DFT results

## NiAs-type CoSb (P63/mmc)
DFT-LDA results
density of states within about 0.2 eV of the Fermi level: 0.601 states/eV per atom
mean Fermi velocity: 5.239 10⁵ m/s

## Zr2TaNbGe2 (Immm)
r2SCAN+SOC results
density of states within about 0.4 eV of the Fermi level: 0.488 states/eV per atom